DFT results

- BaRhSb (P213), 121Sb Mössbauer spectrum: r2SCAN+rVV10 Sb isomer shift δ (vs. InSb) 1.41 mm/s, eQV_zz(Sb) -6.19 mm/s, antimony electric field gradient (V_zz) 14.1 ×10²¹ V/m², Sb-site field-gradient asymmetry parameter 0.00
- V2TiMnO6 (#1): r2SCAN+U avg. Bader charge (Mn) 1.55 e, avg. Bader charge (Ti) 2.34 e, avg. Bader charge (V) 1.96 e, avg. Bader charge (O) -1.30 e